{"formula": "orthorhombic La2TeS2", "sg": "Immm, #71", "xc": "r2SCAN+rVV10", "heat of formation [eV atom⁻¹]": -2.24}
{"formula": "BaSrPdAu", "sg": "Amm2", "xc": "DFT (r2SCAN)", "heat of formation [eV atom⁻¹]": -0.71}
{"formula": "tetragonal Hf3NiRu2", "sg": "P4/mmm, #123", "xc": "DFT (r2SCAN)", "heat of formation [eV atom⁻¹]": -0.68}
{"formula": "orthorhombic AgZn4", "sg": "Immm, #71", "xc": "DFT (r2SCAN)", "heat of formation [eV atom⁻¹]": 0.00}
{"formula": "orthorhombic Ti3Rh", "sg": "Cmcm, #63", "xc": "DFT (r2SCAN)", "heat of formation [eV atom⁻¹]": -0.47}
{"formula": "tetragonal CuAgGa", "sg": "P4/nmm, #129", "xc": "DFT (r2SCAN)", "heat of formation [eV atom⁻¹]": -0.01}
{"formula": "cubic K6SrBr8", "sg": "Fm-3m, #225", "xc": "r2SCAN+rVV10", "heat of formation [eV atom⁻¹]": -2.06}
{"formula": "tetragonal La2ScAu4Al3", "sg": "P-4m2, #115", "xc": "DFT (r2SCAN)", "heat of formation [eV atom⁻¹]": -0.80}
{"formula": "tetragonal KRaUO4", "sg": "I4mm, #107", "xc": "r2SCAN+U", "heat of formation [eV atom⁻¹]": -3.10}
{"formula": "tetragonal LiNiIrF6", "sg": "P4_2nm, #102", "xc": "r2SCAN+U", "heat of formation [eV atom⁻¹]": -2.19}
{"formula": "monoclinic Rb5Cl2F3", "sg": "C2/m, #12", "xc": "r2SCAN+rVV10", "heat of formation [eV atom⁻¹]": -2.64}
{"formula": "monoclinic Ag3NbO4", "sg": "C2/c, #15", "xc": "DFT (r2SCAN)", "heat of formation [eV atom⁻¹]": -1.31}
{"formula": "Mg5In2Sn4", "sg": "P2/m", "xc": "DFT (r2SCAN)", "heat of formation [eV atom⁻¹]": -0.01}
{"formula": "cubic HfRhPtIn", "sg": "F-43m, #216", "xc": "DFT (r2SCAN)", "heat of formation [eV atom⁻¹]": -0.85}
{"formula": "tetragonal SrIrAuGa2", "sg": "P4/nmm, #129", "xc": "DFT (r2SCAN)", "heat of formation [eV atom⁻¹]": -0.62}
{"formula": "rhombohedral CoCu", "sg": "R-3m, #166", "xc": "DFT (r2SCAN)", "heat of formation [eV atom⁻¹]": 0.07}